## gamma′-Cu3Al
DFT (LDA) results
density of states within about 0.2 eV of the Fermi level: 0.320 states/eV per atom

## hexagonal La2MoN2O2 [P-6m2], 20 GPa
SevenNet-l3i5 (machine-learned potential) results
volume: 14 Å³ per atom

## CrB-type CaSi [Cmcm], -2% uniaxial strain along [010]
DFT-PBEsol results
density of states within about 0.2 eV of the Fermi level: 0.437 states/eV per atom
mean Fermi velocity: 3.562 10⁵ m/s
energy relative to the unstrained cell: 2.588 meV/atom
uniaxial stress, positive in tension: -2.020 GPa

## tetragonal Ba2FeMoSe6 [I4/m]
DFT (LDA) results
remark: doubtful
net magnetic moment: 0.2 μB per atom